r²SCAN gives cubic Nb1 O6 Pb2 Zr1 (space group Fm-3m, No. 225) a formation energy of -2.40 eV/atom.

revPBE predicts that orthorhombic ordered In0.5Ga0.5As (space group Aem2, No. 39) (-1.5% uniaxial strain parallel to [001]) has a mean atomic volume of 27.7 Å³ per atom.

LAK gives CdSnO3 (space group C2/m) (-2.4% biaxial strain in the (100) plane) an effective mass of electrons of 0.22 m₀.

PBE+D3(BJ) predicts that trigonal Mo1 Re1 S2 Se2 (space group P3m1, No. 156) has a mean atomic volume of 18.3 Å³ per atom.

PET-MAD-S 1.6 (machine-learned potential) gives monoclinic Ag1 K1 S4 Sc2 (space group P2/m, No. 10) a mean atomic volume of 21.4 Å³ per atom.

GGA-PBEsol predicts that hexagonal Li1 Na1 S1 (space group P6_3/mmc, No. 194) (remark: doubtful) has a lowest zone-centre optic mode frequency (negative when imaginary) of 69.67 cm^-1.

GGA-PBEsol gives orthorhombic Br2 H1 Na1 Zn1 (space group Pmmm, No. 47) (at 15 GPa) an effective mass of electrons of 0.63 m₀.

PET-OMat-S (machine-learned potential) predicts that Mn2NiCu (space group R3m) (remark: without LO-TO splitting) has a highest Γ-point phonon frequency of 321 cm^-1.

GGA-PBEsol predicts that triclinic Al2 Ga1 In1 Sb4 (space group P1, No. 1) (P1 configuration, 54% heteroatomic pairs) has an effective mass of electrons of 0.04 m₀.

GFN1-xTB (tight binding) predicts that monoclinic Ge1 N8 Si4 Zr1 (space group Pm, No. 6) (remark: doubtful) has an effective mass of electrons of 3.62 m₀.

rev-vdW-DF2 predicts that 3R graphite (carbon) (biaxially strained by -1% in the (0001) plane) has an E_strained − E_unstrained of 7.547 meV per atom and an average in-plane stress (σ_xx + σ_yy)/2 (tensile > 0) of -13.11 GPa.

GGA-PBEsol predicts that tetragonal lithium thiophosphate (space group I-42m, No. 121) (+1% uniaxial strain parallel to [110]) has a mean transverse normal strain of -0.393 %.